r²SCAN molecular dynamics predicts that the recoil ejection of SiF from the surface of F-substituted H:Si(100)-(2×1) (0.8 F/nm² replacing H, originally one H per dimer atom) (kick along the outward normal to the group SiF as a whole, which has 3 Si-Si bonds to the surface and whose Si lies 1.51 Å below the highest atom, 1.18 nm² cell at 0 K, one trajectory after a recoil of 8.685 eV) has a force pulling the SiF back (at 8.8 fs) of 3.47 eV/Å, a force pulling the SiF back (at 19.3 fs) of 4.64 eV/Å, a force pulling the SiF back (at 31.3 fs) of 2.37 eV/Å, a force pulling the SiF back (at 44.8 fs) of 0.94 eV/Å, a force pulling the SiF back (at 61.3 fs) of 1.17 eV/Å and a force pulling the SiF back (at 80.8 fs) of 1.10 eV/Å.
B2GP-PLYP-D3(BJ)//ωB97X-D3(BJ) gives gas-phase AsHF fragmenting into AsH and atomic fluorine (remark: not checked against measurements) a bond dissociation energy at 0 K of 4.19 eV.
r²SCAN+rVV10 predicts that SiH3Cl adsorbed on bare RuAl(110) (coverage 1.00 per nm², reacted: split into SiH (on Ru), 2 × H (on Ru) and Cl (on Al and Ru), 2 Si-H and 1 Si-Cl bonds opened) (remark: this method missed its lab check; other products may be lower) has a reactive adsorption energy from the gas (negative if exothermic) of -4.24 eV.
HSE06 gives Hf0.5Zr0.5O2 on Si(001) with a SiO2 interlayer (interface 1, the upper (001) face of Si against SiO2) (remark: one small model of the interface; this method missed its lab check) a valence band offset (VBM of Si less that of amorphous SiO2) of 3.97 eV and a conduction band offset (CBM of amorphous SiO2 less that of Si) of 2.38 eV.
HSE06 on r²SCAN geometries predicts that an O atom (bonded to 4 In at 2.14 to 2.24 Å) in amorphous In2O3 (defect-free, quenched sample 3) (remark: such values missed their lab check; a learned potential made the glass) has a quadrupole coupling C_Q of ¹⁷O of -1.74 MHz.
harmonic transition-state theory on rev-vdW-DF2 gives the reaction Rh(C2H4)2(acac)* + H* → Rh(C2H4)2* + Hacac* on Rh(211) (Hacac: acetylacetone (enol), acac: acetylacetonate) (remark: this method missed its lab check on barriers; only an estimate, as no saddle converged) a log10 of the forward rate constant in s⁻¹ (200 °C, per site at unit coverages) of 1.1, a log10 of the forward rate constant in s⁻¹ (300 °C, per site at unit coverages) of 3.4 and a log10 of the forward rate constant in s⁻¹ (400 °C, per site at unit coverages) of 5.0.
ωB97M-V/C-PCM//B3LYP-D4 with no outer waters and a literature proton hydration energy predicts that the aqueous reaction of [SbF3(OH)]⁻ with H2O to give [SbF3(OH)2]²⁻ and H⁺ (remark: the same calculation in ωB97M-V/SMD missed its lab check) has a pKa at 25 °C of 18.9.
r2SCAN gives a Zn atom (neighbours O at 1.81, 1.86 and 2.03 Å; nearest metal Zn at 2.76 Å; 4.17 Å from the defect) at an O vacancy (charge +1; the missing O was bonded to 4 Zn; nearest metals Zn at 1.8 Å, Zn at 1.9 Å, Zn at 2.0 Å, Zn at 2.4 Å and Zn at 3.1 Å) in amorphous GaZnO_x (Ga/Zn = 1/5) (remark: a learned potential made the glass; this form is never the stable one in HSE06) a net s spin on the atom (in its PAW sphere) of 0.005 electrons, a net p spin on the atom (in its PAW sphere) of 0.002 electrons and a net d spin on the atom (in its PAW sphere) of 0.000 electrons.
B2GP-PLYP-D3(BJ)//ωB97X-D3(BJ) predicts that the gas-phase dissociative electron attachment e⁻ + WCl5(NEtMe) → WCl5⁻ + NEtMe (remark: not checked against measurements) has a thermochemical threshold energy at 0 K of -0.71 eV.
r2SCAN predicts that LuNiGa4 in Cmcm (r2SCAN structure, axes a < c < b) has a mean Fermi velocity of 7.77 ×10⁵ m/s.
rev-vdW-DF2 gives Ni(CH3C(CH2)CH3)(tmeda)Cl adsorbed on Al/Ni-terminated NiAl(110) (tmeda: tetramethylethylenediamine) a shortest bond from adsorbate Cl to surface Al of 2.37 Å, a longest Ni-C bond length within the adsorbate of 2.04 Å, a longest C-C bond length within the adsorbate of 1.52 Å, a longest Ni-N bond length within the adsorbate of 2.13 Å, a longest C-N bond length within the adsorbate of 1.49 Å and a Ni-Cl bond length within the adsorbate of 2.32 Å.
B2GP-PLYP-D3(BJ)//ωB97X-D3(BJ) gives gaseous SO(OH)2 (name: sulfurous acid) (remark: not checked against measurements) an adiabatic electron affinity (the anion is in loosely held pieces) of 2.03 eV and an anion vertical detachment energy (the anion is in loosely held pieces) of 2.09 eV.
r²SCAN + Boltzmann transport with electron-phonon scattering gives HfMo2 in Fd-3m (remark: this method missed its lab check) a phonon-limited resistivity at 295 K of 11.9 μΩ cm and an electron mean free path at 295 K, as ρλ over the phonon-limited resistivity of 10.1 nm.
B2GP-PLYP-D3(BJ)//ωB97X-D3(BJ) gives the reaction TaOF2(g) + e⁻ → TaOF⁺(g) + F(g) + 2e⁻ (remark: not checked against measurements) a thermochemical threshold energy at 0 K of 14.78 eV.
B2GP-PLYP-D3(BJ)//ωB97X-D3(BJ) predicts that gaseous nOctSH (name: 1-octanethiol) has a vertical ionization energy of 9.01 eV and an adiabatic ionization energy of 8.60 eV.
r²SCAN+rVV10 predicts that a parallel bilayer of CdI2-type ZnCl2 on H-MoTe2 in AbA BcA stacking (sites lettered from the bottom, anions in capitals, strained to a common lattice) (remark: not checked against measurements; rough, as the fitted sliding curve is poor) has an interlayer shear mode of rigid layers of 15.3 cm-1.
r²SCAN+rVV10 gives the etch step (*Ge)2(*GeH)GeH + H2O(g) → (*Ge)(*GeH)GeH(OH) + *GeH (H2O breaking the Ge-Ge back bond) on (2×1) Ge(100) with H on every dimer atom, one each (1.28 nm² cell) (remark: this method missed its lab check on barriers) an activation barrier (from the adsorbed state) of 1.69 eV, a transition-state energy (relative to the separated reactants) of 1.43 eV, a reverse barrier of 0.73 eV and an overall barrier (largest rise from any state to a later one) of 1.69 eV.
r2SCAN predicts that an O atom (bonded to 3 In and 1 Ga; 2.24 Å from the defect) at interstitial H (charge +1; as a hydroxyl; nearest metals Ga at 2.4 Å, Zn at 2.6 Å, In at 2.7 Å, Ga at 2.8 Å and In at 2.9 Å) in amorphous multicomponent oxide with In, Ga and Zn cations in a mole ratio of 2:2:1 (remark: not checked against measurements; a learned potential made the glass; without the cell's charged background, about 0.2 eV higher per unit of positive charge; with the core hole its sign may differ) has an initial-state O 1s binding-energy shift (relative to its element's mean in the defect-free film) of 0.07 eV and an initial-state O 1s binding-energy shift (relative to the same atom without the defect) of 0.00 eV.
HSE06 on r²SCAN geometries predicts that an O atom (bonded to 3 In and 1 Zn; 2.51 Å from the defect) at an O vacancy (charge +2; the missing O was bonded to 3 In and 1 Zn; nearest metals Zn at 2.3 Å, In at 2.3 Å, In at 2.4 Å, In at 2.7 Å and Zn at 3.1 Å) in amorphous multicomponent oxide with In, Ga and Zn cations in a mole ratio of 10:1:1 (remark: such values missed their lab check; a learned potential made the glass; the sign means little, as η is near 1) has a quadrupole coupling C_Q of ¹⁷O of -1.92 MHz.
binary-encounter-Bethe (BEB) theory on Hartree-Fock orbitals with an ωB97M-V threshold predicts that gaseous MoH2F2 (name: difluorodihydridomolybdenum) (remark: not checked against measurements; Hartree-Fock's electronic state may differ from DFT's; a ground state's spin is unsure) has an electron-impact ionization rate coefficient (Maxwellian electrons, kT = 2 eV) of 8.2e-17 m³/s, an electron-impact ionization rate coefficient (Maxwellian electrons, kT = 3 eV) of 7.8e-16 m³/s, an electron-impact ionization rate coefficient (Maxwellian electrons, kT = 5 eV) of 6.1e-15 m³/s and an electron-impact ionization rate coefficient (Maxwellian electrons, kT = 10 eV) of 3.8e-14 m³/s.
PBEsol predicts that V_AlV_Mo in Al5Mo in R-3c (remark: not checked against measurements) has a binding energy (positive if they attract) (Al vacancy and Mo vacancy) of 0.06 eV.
PBE0-D3(BJ)/SMD//B3LYP-D4 predicts that the aqueous cleavage of the Ge-O bond of Ge(OH)3-OSiH3 (a cluster model of SiGe's oxide) by HCl (3 further explicit waters, etchant at 1 mol/L, its parts already together, associative path) (remark: this method missed its lab check; the change with temperature is unreliable) has a log10 of the Eyring rate per bond in s⁻¹ (80 °C, 1 mol/L of preassociated etchant) of 6.1.
r²SCAN-D4/SMD//B3LYP-D4 with no outer waters gives the substitution equilibrium [In(H2O)6]³⁺ + Br⁻ ⇄ [InBr(H2O)5]²⁺ + H2O in aqueous medium (remark: the same calculation in ωB97M-V/SMD missed its lab check; the method's mean absolute error on like measurements is 8.8 log units) a log10 of the binding constant at 25 °C of 12.1.
rev-vdW-DF2 gives an adlayer of atomic Mo on Mo/N-terminated β-Mo2N(001) (1.08 nm² cell) a work function (0.9 per nm²) of 3.90 eV and a mean Bader charge per adsorbate (0.9 per nm²) of -0.07 e.
rev-vdW-DF2//r²SCAN+rVV10 gives an inhibitor layer of bis(dimethylamino)dimethylsilane (bound by SiMe2(NMe2)2 → SiC6H17N2* + ½ H2) on clean (110) facet of Mo (1.54 nm² cell) (remark: r2SCAN+rVV10 missed its lab check on layers' densities and losses) a reaction energy per added molecule (from 0 to 0.7 per nm²) of -1.85 eV and a reaction energy per added molecule (from 0.7 to 1.3 per nm²) of -1.27 eV.
transition-state theory on r²SCAN-D4//PBE0-D3(BJ) gives the gas-phase reaction InH2Ph → InH + C6H6 (remark: not checked against measurements) a log10 of the high-pressure rate constant in s⁻¹ (200 °C) of -9.3, a log10 of the high-pressure rate constant in s⁻¹ (300 °C) of -5.3 and a log10 of the high-pressure rate constant in s⁻¹ (400 °C) of -2.5.
one-shot HSE06 on r²SCAN+rVV10 orbitals and geometries gives a free-standing (100) film of 6 cation layers cut from polar orthorhombic (Pca21) Hf0.5Zr0.5O2 (polar axis c, Hf and Zr in alternate planes, with 1 × (O added as a peroxide) on each face per 26 Å² cell) (remark: not checked against measurements; the k-mesh can miss a band edge) an electron affinity (from the bulk band edge, polarization's positive face) of 2.69 eV and an electron affinity (from the bulk band edge, polarization's negative face) of 2.87 eV.
r²SCAN on HSE06 geometries gives a Zn-on-Si substitution (Zn_Si) in 4H-SiC (4H polytype, charge 0, spin 1, on the hexagonal site of Si, about Cs symmetry, nucleus: C with 4 Si at 1.89 to 1.90 Å, 2.95 Å from the atom with the most spin) a net spin on the atom (in its Voronoi cell) of 0.051 electrons.
ωB97X-D3(BJ) gives gaseous Hf(OtBu)4 (name: tetrakis(tert-butoxo)hafnium) a Hirshfeld charge on the Hf atom of 0.82 e, a least positive Hirshfeld charge on one tert-butoxo ligand of -0.21 e and a most positive Hirshfeld charge on one tert-butoxo ligand of -0.20 e.
r2SCAN gives an O atom (bonded to 1 In and 3 Zn at 1.95 to 2.13 Å) in amorphous InZnO_x (In/Zn = 1/2) (defect-free, quenched sample 1) (remark: such values missed their lab check; a learned potential made the glass) a quadrupole coupling C_Q of ¹⁷O of 2.09 MHz and a field-gradient asymmetry η of 0.38.
LDA predicts that t-ZrO2:Y (P42/nmc) with 18.8% Y on the cation sublattice and 4.69% charge-compensating V_O on the O sublattice (stress-free, one quasi-random Zr26Y6O61 cell) (remark: the same calculation in r2SCAN+rVV10 missed its lab check; the tetragonal cell is distorted, and is tetragonal only on average; nearer to cubic than to tetragonal) has a mean static permittivity (at fixed strain) of 30.7, a lowest principal static permittivity (at fixed strain) of 28.3, a middle principal static permittivity (at fixed strain) of 29.6 and a highest principal static permittivity (at fixed strain) of 34.2.
PBEsol on r²SCAN+rVV10 geometries predicts that tetragonal (P4mm) PbTiO3(001) sandwiched between short-circuited Al(001) electrodes (17 cation planes thick, ending in PbO, fcc Al strained to fit the film, abrupt single-domain model) (remark: the same calculation in HSE06 missed its lab check; sensitive to the k-mesh; a band edge is near the Fermi level in r2SCAN+rVV10, so carriers may spill into the film) has an electron barrier (interface that the polarization points away from) of 0.40 eV, an electron barrier (interface that the polarization points toward) of 0.04 eV, a hole barrier (interface that the polarization points away from) of 1.29 eV and a hole barrier (interface that the polarization points toward) of 1.65 eV.